Computed values

| Crystal | Space group | Case | Method | Result |
|---|---|---|---|---|
| Zr2N | P-3m1 | (10-10)-oriented surface, 8.5 Å film | r2SCAN meta-GGA | near-Fermi-level density of states (DOS, window half-width ≈ 0.2 eV) 1.140 states/eV per atom |
| Ga6N3P2As | C222 | mercury substituting for gallium (site 2 of 2), 8.33% Hg | r2SCAN meta-GGA | total spin moment ms of the cell 0.951 μ_B; maximum spin magnetic moment on a single atom 0.163 μ_B |
| Hf2W10Mo9C21 | P-62m | far pair | r2SCAN meta-GGA | shortest Hf–Hf distance 5.665 angstrom |
| Ba3Nb2TiO9 | P-3m1 | neutral barium vacancy (site 1 of 2), 30-atom cell | r2SCAN meta-GGA | near-Fermi-level density of states (DOS, window half-width ≈ 0.4 eV) 0.184 states/eV per atom |